DFT results

When *SiH$_{4}$ → *SiH$_{3}$ + *H on N(CH$_{3}$)$_{2}$*-precovered Mo(110), 4.5 N(CH$_{3}$)$_{2}$* nm⁻² (1.12 nm² of surface per periodic cell) is calculated with harmonic transition-state theory on RPBE//rev-vdW-DF2 (remark: the layer rearranges into a higher form than its reference, and a lower one may exist; an adsorbed state may be short-lived; it may split as it lands), the base-10 logarithm of the forward reaction rate constant in s⁻¹ at 200 °C is 12.2, the base-10 logarithm of the forward reaction rate constant in s⁻¹ at 300 °C is 12.4 and the base-10 logarithm of the forward reaction rate constant in s⁻¹ at 400 °C is 12.6.
We ran r²SCAN+rVV10 on OH-terminated β-Ga$_{2}$O$_{3}$(010) (5.8 terminal and 5.8 bridging groups per nm²) after exchange of 2.9 OH groups per nm² for chlorine (simulation cell with a 1.37 nm² cross-section parallel to the surface) (remark: from a provisional projection) and found that its mean ICOHP for Cl-Ga pairs where the added Cl binds to 1 Ga is -6.20 eV and its ICOBI_avg (Cl–Ga) for added Cl with 1 Cl–Ga bonds is 0.76.
When silicon on the gallium sublattice at a threading screw dislocation with b = [0001] in GaN (space group P6$_{3}$mc, hexagonal) (pure screw, b = [0001] along its own line, minimum-energy core found, single defect in a cell 10.4 Å long along the line) is calculated with r²SCAN, the shortest interatomic distance from Si in the bulk crystal (charge state +1) is 1.78 angstrom and the q_Löwdin(Si), bulk, defect charge +1 is 1.46 e.
When SiI* on Si-terminated NiSi$_{2}$(111) is calculated with r²SCAN+rVV10//rev-vdW-DF2 (remark: the same calculation in rev-vdW-DF2 missed its lab check), the E$_{f}$ [SiH$_{4}$(g)/HI(g)/H$_{2}$(g) reference] is -1.04 eV.
We ran one-shot HSE06 on r²SCAN+rVV10 orbitals and geometries on a Pbcn ZrO$_{2}$ (111) slab in vacuum (5 cation layers) (orientation given for a 5.0 × 5.6 × 5.2 Å bulk cell, each surface carrying 2 adsorbed H$_{2}$O per 48 Å²) (remark: this method missed its lab check; the Pbcn crystal isn't quite a minimum; it may have no barrier to the lower form; sensitive to the arrangement of H; only metastable; the k-mesh can miss a band edge) and found that its depth of the bulk valence band maximum below the average of the two surface vacuum levels is 8.36 eV.
We ran a mean-field microkinetic model on RPBE//rev-vdW-DF2 (worse than guessing on published processes) on Ir growth on Ir(111) by thermal ALD with alternating (EtCp)Ir(cod) and NH$_{3}$ pulses (doses: 10 Pa for 2 s then 100 Pa for 10 s, with 5 s purges, cod: 1,5-cyclooctadiene) (remark: this model missed its lab check; the model has no sink for the precursor's carbon, so any that stays limits growth; no growth of Ir; that may be false, as this functional puts deposition too far uphill) and found that its net growth per cycle (GPC) of Ir at 100 °C is 0.00 atoms/nm², its net growth per cycle (GPC) of Ir at 200 °C is 0.00 atoms/nm², its net growth per cycle (GPC) of Ir at 300 °C is 0.00 atoms/nm² and its net growth per cycle (GPC) of Ir at 400 °C is 0.00 atoms/nm².
We ran RPBE//rev-vdW-DF2 on the dissociation of adsorbed PF into F and P adatoms on Si-terminated PtSi(011) (lattice constants b < a < c) and found that its activation energy (E$_{a}$) relative to the adsorbed reactant state is 0.37 eV.
When C on N's site next to Si on Al's site in wurtzite AlN (space group P63mc) (in its lowest form at each charge) is calculated with r²SCAN (remark: not checked against measurements), the Ω$_{rel}$ for q = +1 with E$_{F}$ at the valence-band maximum is 0.6 Å3, the defect relaxation volume in charge state +1 at E$_{F}$ = E$_{CBM}$ is 7.3 Å3, the dE_f/dε_∥ ((001) biaxial strain, tension positive, charge state +1, E$_{F}$ = E$_{VBM}$) is 38 meV/%, the strain derivative of the defect formation energy for uniaxial stress along [100] (tensile strain positive), charge state +1, E$_{F}$ at the VBM, minimum over defect orientations is 12 meV/% and the strain coefficient of the formation energy (tension positive) for uniaxial loading along [100] with free lateral relaxation, most positive over orientations, charge +1, Fermi level at E$_{V}$ is 17 meV/%.
We ran r²SCAN+rVV10 on EtNH2 adsorbed on bare Co(0001) (molecular adsorption, coverage 1.19 nm⁻²) (remark: this method missed its lab check) and found that its E$_{ad}$ (negative values indicate attraction to the surface) is -1.22 eV.
When a suspended (100)-oriented film, 1.14 nm in thickness, of Rh (space group Fm$\bar{3}$m, cubic) (6 monolayers) is calculated with r²SCAN, the density of states at the Fermi level is 1.28 states/(eV atom).
We ran LAK on r²SCAN geometries on an O atom (bonded to 1 In, 2 Ga and 1 Zn; 2.99 Å from the defect) at an O vacancy holding one H (charge -1; as H on metal; the missing O was bonded to 1 Ga and 2 Zn; nearest metals Ga at 1.5 Å, Zn at 1.7 Å, Zn at 1.8 Å, Zn at 2.7 Å and Ga at 3.3 Å) in amorphous In-Ga-Zn oxide (In:Ga:Zn = 1:3:6) (remark: such values missed their lab check; a learned potential made the glass; metals trap two of the electrons, and in HSE06 such forms are almost never as stable as charge +1) and found that its ¹⁷O NMR quadrupolar coupling parameter C_Q is 3.58 MHz.
When the ligand transfer O* + BBr3 → O-BBr2* + Br*, which hands Br to a top Al atom (originally bonded to 3 O) on clean (0001)-oriented α-Al$_{2}$O$_{3}$ slab (simulation cell with a 1.37 nm² cross-section parallel to the surface) is calculated with transition-state theory on rev-vdW-DF2//r²SCAN+rVV10 (remark: not checked against measurements), the log10 of the kinetic constant in s⁻¹ for the adsorbed molecule passing over the barrier at 150 °C is 11.5, the log10 of the kinetic constant in s⁻¹ for the adsorbed molecule passing over the barrier at 250 °C is 11.8 and the log10 of the kinetic constant in s⁻¹ for the adsorbed molecule passing over the barrier at 350 °C is 12.0.
When an O atom (bonded to 1 Ga and 3 Zn; 3.67 Å from the defect) at interstitial H (charge +1; as a hydroxyl; nearest metals Zn at 2.5 Å, Zn at 2.5 Å, Zn at 2.5 Å, In at 2.6 Å and In at 2.7 Å) in amorphous In-Ga-Zn oxide (In:Ga:Zn = 2:1:2) is calculated with LAK on r²SCAN geometries (remark: such values missed their lab check; a learned potential made the glass; the structure isn't a minimum in HSE06), the ¹⁷O NMR quadrupolar coupling parameter C_Q is 2.70 MHz.
We ran B2GP-PLYP-D3(BJ)//ωB97X-D3(BJ) on neutral loss of OCH$_{2}$CF$_{3}$ on electron ionization of gaseous SiF$_{3}$(OCH$_{2}$CF$_{3}$) (products: SiF$_{3}$⁺ + OCH$_{2}$CF$_{3}$ + 2 e⁻) (remark: not checked against measurements) and found that its thermodynamic threshold (T = 0 K) is 14.48 eV.
When a Ga–vacancy defect pair (Ga$_{\mathrm{Zn}}$–V$_{\mathrm{O}}$) in InGaZnO$_{4}$ (space group P2/m, monoclinic) (ordered-cation cell, O site, neighbours 2 Ga + 2 Zn, d$_{avg}$ = 1.99 Å, M = 1 μB (q = +2), M = 0 μB (q = +1), metastable at q = +2) is calculated with HISS (remark: one charge is never the lowest (negative U); the pair isn't bound at some charges; such values missed their lab check), the vertical optical emission energy, conduction band to defect, charge +2 before capture is 0.43 eV, the Franck-Condon photoionization energy for electron release from charge +1 is 3.18 eV, the photon energy of vertical emission on hole capture at charge +1, if radiative is 0.86 eV and the vertical excitation energy from the VBM to the defect level, initial charge state +2 is 3.61 eV.
When rutile-phase TiO$_{2}$ containing 4 La in place of Ti and 2 vacant O sites per 8 formula units (lowest arrangement found, stress-free, space group Cc, the ideal rutile cell's axes a ≤ b, single domain at 0 K and fixed strain) is calculated with LDA (remark: the same calculation in r2SCAN+rVV10 missed its lab check; the rutile cell is probably only metastable; the rutile cell is partly reconstructed; undoped rutile TiO2 comes out much too soft), the average static permittivity ⟨ε$_{s}$⟩ is 21.8, the static dielectric constant ε$_{0}$ in the a direction is 21.0, the static dielectric constant along b is 21.0 and the static ε$_{r}$ along c is 23.6.